Calculated properties

compound; system; functional; remark; segregation energy from a substitutional site in bulk NiAl (negative if bound) (mean per antisite atom) [eV]
52.2°-misoriented bicrystal of CsCl-type NiAl with Ni replaced by Al at the asymmetric Σ75 (3 -4 0)/(2 -11 10) interface; lowest arrangement found, 6.5 antisite atoms per nm²; RPBE; "not checked against measurements; may depend on the cell's size"; -1.06